triclinic KTlRuO$_{4}$ [No. 2] was studied in r²SCAN+rVV10, where its magnetization M equals 0.00 μB/atom.
Within DFT (r2SCAN), rhombohedral Y$_{2}$Au$_{4}$Al [No. 166] is found to have an average volume per atom of 21.2 Å3/atom.